DFT results

With r²SCAN+rVV10, we obtain for the (0001) surface of AlCuNa$_{2}$Si$_{5}$Sr$_{4}$Zn$_{3}$ in R3m, no. 160 a surface energy σ of 0.25 J/m2. With DFT (r2SCAN), we obtain for the (100) surface of Ge$_{3}$O$_{8}$Si in C2/m, no. 12 a surface energy σ of 1.21 J/m2. With DFT (r2SCAN), we obtain for As$_{2}$Na$_{2}$OTi$_{2}$ in I4/mmm, no. 139 a volume per atom of 18.0 A^3/atom. With hybrid DFT (HSE06), we obtain for Al$_{6}$Cu$_{3}$Li$_{3}$S$_{13}$SeZn$_{2}$ in P2, no. 3 a ΔE$_{f}$ of -1.12 eV/atom. Calculations on H$_{3}$Ni$_{4}$ in I4/mmm, no. 139 with DFT (r2SCAN) yield a bulk modulus of 212 GPa. Calculations on As$_{2}$Hf$_{3}$NbSi$_{6}$ in P-1, no. 2 with DFT (r2SCAN) yield a magnetic moment of 0.00 μB/atom. Calculations on AlC$_{8}$LiSi$_{7}$ in Cm, no. 8 with r²SCAN+rVV10 yield a bulk modulus of 210 GPa. With DFT (r2SCAN), we obtain for a neutral O vacancy in pyrochlore Y2Hf2O7 in Fd-3m a net moment change per monovacancy (ΔM$_{vac}$) of 0.00 μB. With DFT (r2SCAN), we obtain for C$_{2}$N$_{2}$Si$_{3}$Zn in P-4m2, no. 115 a magnetic moment of 0.00 μB/atom. With DFT (r2SCAN), we obtain for Ba$_{3}$Ga$_{3}$Ge$_{2}$O$_{14}$Pa in P321, no. 150 a ρ of 5.70 g/cm3, a formation energy ΔE$_{cp}$ relative to the most competing phases of -5 meV/atom and an E$_{coh}$ per atom of 5.65 eV/atom. With DFT (r2SCAN), we obtain for As$_{4}$BeGa$_{2}$Sn in I-4, no. 82 a calculated E$_{gap}$ of 0.94 eV. With DFT (r2SCAN), we obtain for C$_{2}$Ta$_{3}$ in R-3c, no. 167 a magnetic moment of 0.00 μB/atom. Calculations on the (311) surface of Ag$_{8}$Bi$_{7}$Cl$_{48}$Cs$_{16}$Tl in Fm-3m, no. 225 with DFT (r2SCAN) (remark: perhaps lowered by a distortion) yield a surface energy σ of 0.23 J/m2. With DFT (r2SCAN), we obtain for Mg$_{4}$O$_{7}$Zn$_{3}$ in P6$_{3}$, no. 173 a volume per atom of 11.8 A^3/atom. With r²SCAN+U+rVV10, we obtain for Cl$_{6}$CrNi$_{2}$ in C2/m, no. 12 a ρ of 3.39 g/cm3 and a formation energy ΔE$_{cp}$ relative to the most competing phases of 31 meV/atom. With RPBE, we obtain for the (111) surface of CrB-type nickel monoboride a ΔE_C (RPBE) of 2.88 eV.